Simulation summary

Ti3VC2P2 (space group P-3m1) (+3.6% strain applied along the [0001] axis) was studied in HSE06 hybrid DFT, where its theoretical bandgap equals 0.00 eV.